Simulation summary

Crystal & Case & Theory & Remark & Core-level Ir 4f7/2 binding energy (from the Fermi level, calibrated to one measured line) [eV] & Core-level Ir 4f7/2 binding-energy shift (relative to the substrate's own line) [eV] \\
\hline
Ir(111) with one fcc-bound O atom per four top-layer Ir atoms (2×2 periodicity) & surface Ir atom (bonded to 9 Ir, and to Cl of the adsorbate; 1.2 Å below the adsorbate-free surface's top heavy atom) beside reacted AlMeCl2 (split into AlCl2 (on Ir and O) and CH3 (on O)), θ = 0.98 nm⁻² & RPBE ΔSCF on r2SCAN+rVV10 geometries & its lab check passed, but had no case like this; other products may be lower & 60.45 & -0.36 \\